Q: What does r²SCAN give for the Σ3 (111)[1-10] symmetric tilt grain boundary in fluorite NiSi2 (normal tensile loading at 0 K, zero lateral strain, bicrystal of 30 sites, 3.8 Å minimum width, 16 Å GB spacing, cutoff 450 eV)?
A: The mean lateral stress at maximum σn, tensile stresses positive is 7.3 GPa and the shear traction on the boundary plane at the peak normal stress is 0.0 GPa.

Q: What does r²SCAN give for the Σ35 (513)[11-2] symmetric tilt grain boundary in fcc Cu (pulled along its normal at 0 K with the lateral lattice held, 40-site bicrystal 4.4 Å across at its narrowest with boundaries 12 Å apart, 450 eV cutoff) (remark: a rearranged structure's, as its atoms slid first)?
A: The mean lateral stress at maximum σn, tensile stresses positive is 12.4 GPa and the shear traction on the boundary plane at the peak normal stress is 0.0 GPa.